Computed values

In2GaAl2P5 [I-4m2]
functional: BLYP
computed smallest valence-to-conduction band gap at the same k-point: 1.036 eV